Calculations on the band of the O-H stretch of OH bonded to two Hf (one mode per cell) at the reacting site after the step OH* + EtSH → SEt* + H2O on hydroxylated monoclinic HfO2(-111) slab carrying 2.3 bridging and 2.3 terminal OH groups per square nanometer (in-plane cell area of 1.3 nm²) with r2SCAN+rVV10 (remark: such values missed their lab check in r2SCAN+rVV10; the product may have lower forms) yield a band position (harmonic approximation) of 3782 cm^-1, a Morse-estimated fundamental ν01 of 3595 cm^-1 and a harmonic vibrational frequency upon H-to-D isotopic substitution of 2753 cm^-1.
Calculations on the band of the Al-O stretch of OH bonded to two Al (mixed with the bend of OH bonded to two Al; motion of the slab's own bonds; 5 modes per cell) at the reacting site before the step O-H* + O-HfCl3* → (O)2HfCl2* + HCl (earlier: HfCl4 binds at O-H and loses Cl as HCl) on surface-hydroxylated α-Al2O3(0001) with bridge-bonded OH at an areal density of 15.3 nm⁻² (in-plane cell area of 1.4 nm²) with PBEsol (remark: such values missed their lab check in r2SCAN+rVV10; less sure, as it couples to atoms that were held) yield an intensity-weighted band centre (harmonic) of 679 cm^-1.
Calculations on interstitial oxygen paired with interstitial carbon in diamond cubic silicon (charge 0, Cs symmetry, local vibrational mode: the 3rd highest of 5) with r2SCAN yield a harmonic wavenumber ν̃ of 744 cm^-1, a harmonic vibrational frequency (64-site supercell, single k-point) of 749 cm^-1 and a harmonic frequency ω with the defect oxygen atom labeled as ¹⁸O instead of ¹⁶O of 709 cm^-1.
With r2SCAN+rVV10, we obtain for a gain peak (mostly the umbrella of CH3 bonded to C) in the infrared difference spectrum (after less before, reacting groups only, field normal to the surface, 20 cm-1 line width) of the step O-H* + Hf(MeCp)2Me(OMe) → O-Hf(MeCp)2(OMe)* + CH4 on (101)-oriented alpha-cristobalite SiO2 with 4.9 Q3 Si-OH surface sites per nm² (in-plane cell area of 1.6 nm²) (remark: such values missed their lab check in r2SCAN+rVV10; the product may have lower forms) a band position (harmonic approximation) of 1402 cm^-1.
With r2SCAN, we obtain for boron at the silicon position in beta-silicon nitride (charge -1, Cs symmetry, local vibrational mode: the 2nd highest of 3, mostly of atoms other than the defect's B, in a phonon gap) (remark: its lab check passed, but had no case like this) a harmonic wavenumber ν̃ of 786 cm^-1.
With RPBE at r2SCAN's lattice, we obtain for interstitial hydrogen paired with boron at the silicon position in 4H-silicon carbide in P6_3mc (4H polytype, charge 0, C3v symmetry, local vibrational mode: the 2nd highest of 3, in a phonon gap) (remark: its lab check passed, but had no case like this) a harmonic vibrational frequency (96-site supercell, single k-point) of 668 cm^-1.